DFT results

BSE on r2SCAN gives F4OW (I4/m, tetragonal) an oxygen K-edge XANES linear dichroic signal of 6.27 Mb and a BSE core-exciton binding energy of the first O K-edge peak of 4.7 eV.
DFT-HSE06 gives ZnGaSnAs3 (Cm) a calculated minimum vertical gap between the valence and conduction bands of 0.81 eV.
DFT-r2SCAN predicts that MgSi(BO3)2 (R-3) (temperature: 300) has a r2SCAN Boltzmann-transport lattice thermal conductivity κl along the best-conducting direction at 300 K of 29.86 W/m-K, an isotope-pure κph at T = 300 K, averaged over directions (BTE, r2SCAN) of 26.21 W/m-K, a four-phonon contribution to the total scattering rate of heat-carrying phonons at 300 K (BTE, r2SCAN) of 3.6 %, a phonon MFP at 50% of cumulative κL at 300 K from the Boltzmann transport equation with r2SCAN of 38.8 nm, an a-axis lattice thermal conductivity at 300 K (r2SCAN, phonon BTE) of 29.86 W/m-K and a lattice thermal cond. κ_latt ∥ b (T = 300 K, r2SCAN, Boltzmann eq.) of 29.86 W/m-K.
r2SCAN+rVV10 predicts that BiSbSe4 (Cm, monoclinic) has a formation enthalpy of -0.3 eV atom⁻¹.
r2SCAN+rVV10, with HSE06's ε∞ gives γ-MnS (P63mc) a highest piezoelectric coupling k² for thickness-longitudinal vibration of 1.2 %, a maximum longitudinal piezoelectric voltage coefficient of 90.3 mV m/N, a largest ratio of the squared effective piezoelectric coefficient e31,f to the absolute permittivity of 1.5 GPa and a k²_max (thickness-shear mode) of 2.9 %.
r2SCAN+rVV10 gives F3N (Fd-3, cubic) a cell volume per atom of 16 A^3/atom.
DFT-r2SCAN gives BiSn4PTe4 (Pnma) a total magnetic moment per atom of 0.0 μ_B/atom.
DFT-r2SCAN predicts that NaMgGeTe3 (P-31m) has a cell volume per atom of 31 A^3/atom.
r2SCAN with the gap of HSE06, with independent particles gives YAgGeTe3 (R3m) a n_max at 1550 nm of 3.37.
DFT-r2SCAN gives GaMg6Zn3 (P63mc, hexagonal) a width of the photon-energy interval showing hyperbolic behaviour of 0.00 eV, a C*ab of 1, a perceptual lightness L* of 91, an a* of 0.00, a colour coordinate b* of 0.0 and a minimum plasma energy over polarizations of 4.22 eV.
r2SCAN+rVV10 predicts that the (031) surface of OF2 (Imm2) has a surface energy of 0.1 J/m^2.
DFT-r2SCAN gives the (02-21) surface plane of La2N3NbO3Ti (R3, rhombohedral) (another cut) a surface energy of 1.4 J/m^2.
r2SCAN+D4 predicts that MoW6 (R-3m, rhombohedral) has a bulk elastic modulus of 317 GPa.
DFT-r2SCAN gives W5O14 (Cmmm) a reflectance contrast between polarisations at 555 nm of 1 points.
r2SCAN+D4 gives Ge5S6 (C2/m, monoclinic) a formation enthalpy of -0.3 eV atom⁻¹.
r2SCAN+rVV10 predicts that the (01-11) surface of TlI3 (P-3c1) (remark: perhaps lowered by a distortion) has a surface energy of 0.2 J/m^2.